Calculated properties

crystal & symmetry & system & theory & remark & specific surface energy [J m⁻²] \\
\hline
monoclinic Ag8In3 intermetallic & C2/m & (1 0 0)-oriented surface, d_slab = 9.0 Å & PET-OMAD-S (machine-learned potential) & - & 1.06 \\
tetragonal FeCo4 intermetallic & I4/m & (1 1 0)-oriented surface, d_slab = 13.2 Å & WC & doubtful: it includes the strain energy of another functional's geometry & 3.15 \\
SrCuZn3 & Cmcm & (100) surface, 12.0 Å film & HSE & doubtful: it includes the strain energy of another functional's geometry & 0.79 \\
YCo2AlC & Cmcm & (100) surface, 3.8 Å film & HSE12s & doubtful: it includes the strain energy of another functional's geometry & 2.03 \\
trigonal AuAg intermetallic & P-3m1 & (0001)-oriented surface, d_slab = 9.5 Å & r²SCAN & - & 0.74 \\
Sr2P & Fd-3m & (001) surface, 12.5 Å film & GGA-PBEsol & - & 0.44 \\
tetragonal yttrium rhodium aluminum germanide Y2RhAl4Ge2 & I4/mmm & (1 0 0)-oriented surface, d_slab = 8.3 Å & HSE & doubtful: it includes the strain energy of another functional's geometry & 1.41 \\
monoclinic Sc6GeTe5 & C2/m & (1 0 0)-oriented surface, d_slab = 10.0 Å & r²SCAN & - & 0.91 \\
tetragonal W8Mo intermetallic & I4/mmm & (1 1 0)-oriented surface, d_slab = 13.4 Å & GGA-PBEsol & - & 3.56 \\
Ti3Mo2Co & P4/mmm & (110) surface, 8.7 Å film & GGA-PBEsol & - & 2.39 \\
cubic CuSn2 intermetallic & Fm-3m & (1 1 0)-oriented surface, d_slab = 11.3 Å & r2SCAN+SOC & doubtful: it includes the strain energy of another functional's geometry & 0.53 \\
NiAuSn6 & C2/m & (110) surface, 9.9 Å film & HSE & doubtful: it includes the strain energy of another functional's geometry & 0.56 \\